a-SiO2 with a surface OH coverage of 4.1 per nm², reaction C4H11O2Si* + H* → C4H10 + H2O2Si* at a full inhibitor layer of butyltrihydroxysilane (bound by Si(nBu)(OH)3 + H* → SiC4H11O2* + H2O; 2.8 per nm²), 1.45 nm² cell by transition-state theory on HSE06-D3(BJ)//r2SCAN+rVV10 (remark: r2SCAN+rVV10 missed its lab check on layers' densities and losses; a higher saddle may lie on the way; one patch of a glass that a learned potential made; the slab has a lower form; with estimated vibrations) -> log10 of the rate constant of the forward reaction in s⁻¹ (250 °C) -11.5